DFT results

1. α-quartz SiO2 (P3221, no. 154), Zr-on-Si substitution paired with a Na interstitial defect, charge 0, spin 1/2, about C1 symmetry: DD-PBE0 on HSE06 geometries (remark: this charge is never the stable one) net spin magnetization summed over all Na sites 0.00 electrons, net spin magnetization summed over all O sites 0.26 electrons, net spin magnetization summed over all Si sites 0.02 electrons, net spin magnetization summed over all Zr sites 0.71 electrons